PBEsol gives Y2CrCo2Al (C2/m) (remark: doubtful: the cell and its end members may not have kept one structure) a ΔH_mix relative to Y₂Cr₃Al (R3̄m) and Y₂Co₃Al (R3̄m) of 18.32 meV atom⁻¹.